Calculated properties

| Formula | Symmetry | System | Method | Remark | Result |
|---|---|---|---|---|---|
| monoclinic HfO2 | P21/c | interstitial H next to interstitial H, net spin 1 μB at charge +1 and 0 μB at charge 0, in a metastable form at charge 0 | hybrid DFT (HSE06) | one charge is never the lowest (negative U); a lower electronic state was found; such values missed their lab check | relaxation energy (charge +1, from the geometry of charge 0) 0.75 eV; Huang Rhys factor (charge +1, from the geometry of charge 0) 21; effective phonon energy (charge +1, along the +1/0 configuration coordinate) 27 meV; relaxation energy (charge 0, from the geometry of charge +1) 0.51 eV; Huang Rhys factor (charge 0, from the geometry of charge +1) 12; effective phonon energy (charge 0, along the +1/0 configuration coordinate) 26 meV |
| GaInO$_{4}$Zn | P2/m | rhodium-for-gallium substitution, cation-ordered structure, total magnetic moment 0 μB for q = +2 and 1 μB for q = +1 | hybrid DFT (HSE06) | such values missed their lab check | relaxation energy (charge +2, from the geometry of charge +1) 1.01 eV; Huang Rhys factor (charge +2, from the geometry of charge +1) 27; effective phonon energy (charge +2, along the +2/+1 configuration coordinate) 32 meV; relaxation energy (charge +1, from the geometry of charge +2) 1.20 eV; Huang Rhys factor (charge +1, from the geometry of charge +2) 31; effective phonon energy (charge +1, along the +2/+1 configuration coordinate) 35 meV |
| c-Si | - | substitutional scandium dopant, total magnetization (μB): 1 for q = 0, 0 for q = -1 | DD-r2SCAN | from an extrapolated curve; such values missed their lab check | relaxation energy (charge 0, from the geometry of charge -1) 0.23 eV; Huang Rhys factor (charge 0, from the geometry of charge -1) 18 |
| β-N$_{4}$Si$_{3}$ | - | iridium interstitial, total magnetization (μB): 0 for q = -1, 1 for q = -2 | HISS | one charge is never the lowest (negative U); from an extrapolated curve; such values missed their lab check | relaxation energy (charge -2, from the geometry of charge -1) 1.72 eV; Huang Rhys factor (charge -2, from the geometry of charge -1) 81 |
| beta-Ga$_{2}$O$_{3}$ | C2/m | vacancy on the oxygen sublattice, O sublattice position coordinated by 3 Ga atoms, mean separation 1.91 Å, total spin magnetization 0 μB (charge state +2), 1 μB (charge state +1), metastable state of the +2 defect | DFT (r2SCAN) | one charge is never the lowest (negative U); from an extrapolated curve; such values missed their lab check | relaxation energy (charge +1, from the geometry of charge +2) 2.12 eV |
| wurtzite GaN | P63mc | interstitial W, net spin 0 μB at charge +6 and 1 μB at charge +5, in a metastable form at charge +5 | DFT (r2SCAN) | the same atoms are lower as another defect; an unsure charge correction; one charge would lose its carrier to a band; such values missed their lab check | relaxation energy (charge +6, from the geometry of charge +5) 0.76 eV; Huang Rhys factor (charge +6, from the geometry of charge +5) 25; effective phonon energy (charge +6, along the +6/+5 configuration coordinate) 26 meV; relaxation energy (charge +5, from the geometry of charge +6) 0.64 eV; Huang Rhys factor (charge +5, from the geometry of charge +6) 22; effective phonon energy (charge +5, along the +6/+5 configuration coordinate) 24 meV |
| zinc-blende GaAs | F-43m | Ti on Ga's site, net spin 1 μB at charge 0 and 2 μB at charge -1 | HISS | such values missed their lab check | relaxation energy (charge 0, from the geometry of charge -1) 0.11 eV; Huang Rhys factor (charge 0, from the geometry of charge -1) 5.1; effective phonon energy (charge 0, along the 0/-1 configuration coordinate) 20 meV; relaxation energy (charge -1, from the geometry of charge 0) 0.11 eV; Huang Rhys factor (charge -1, from the geometry of charge 0) 5.0; effective phonon energy (charge -1, along the 0/-1 configuration coordinate) 20 meV |
| 4H-CSi | - | cobalt interstitial, total magnetization (μB): 1 for q = 0, 0 for q = -1 | hybrid DFT (HSE06) | one charge is never the lowest (negative U); such values missed their lab check | relaxation energy (charge 0, from the geometry of charge -1) 0.35 eV; Huang Rhys factor (charge 0, from the geometry of charge -1) 5.2; effective phonon energy (charge 0, along the 0/-1 configuration coordinate) 59 meV; relaxation energy (charge -1, from the geometry of charge 0) 0.33 eV; Huang Rhys factor (charge -1, from the geometry of charge 0) 4.9; effective phonon energy (charge -1, along the 0/-1 configuration coordinate) 59 meV |